HSE06 run on wurtzite AlN (space group P63mc), Ga on Al's site next to Ti on Al's site, charge 0, spin 1/2, about C1 symmetry, nucleus: Al with 4 N at 1.88 to 1.90 Å, 3.03 Å from the atom with the most spin (remark: the isotropic part lacks core polarization) finished: principal ²⁷Al hyperfine coupling of smallest magnitude = 18.9 MHz, principal ²⁷Al hyperfine coupling of second-largest magnitude = 19.7 MHz, principal ²⁷Al hyperfine coupling of largest magnitude = 21.9 MHz
HSE06 run on alpha-Al2O3, C-Hf pair (C_Al–Hf_Al), charge +1, spin 1/2, about C3 symmetry, nucleus: Al with 6 O at 1.84 to 1.96 Å, 2.95 Å from the atom with the most spin, mean of 3 alike (remark: this charge is never the stable one; the isotropic part lacks core polarization) finished: principal ²⁷Al hyperfine coupling of smallest magnitude = 4.40 MHz, principal ²⁷Al hyperfine coupling of second-largest magnitude = 4.82 MHz, principal ²⁷Al hyperfine coupling of largest magnitude = 7.44 MHz